revPBE+D3(BJ) predicts that trigonal Te (P3221, trigonal) has a calculated HOMO-LUMO gap of 0.000 eV.
GGA-PBE predicts that Ti4CdAlC2 (P-6m2, hexagonal) has a DOS within ~0.4 eV of E_F of 0.526 states/eV per atom.
GGA-PBEsol predicts that the triclinic RuP4(0 0 1) surface (d_slab = 18.6 Å) has a calculated energy band gap of 0.38 eV. As measured, bulk RuP4 (h, triclinic, P-1) has a band gap of 0.64 eV (powder, 400 to 550 K, thermal gap, twice the resistivity activation energy, resistivity vs temperature).
GGA-PBEsol gives the (101) surface of ScMo2Ga4 (I4/mmm) (4.1 Å film) a DOS within ~0.2 eV of E_F of 0.682 states/eV per atom.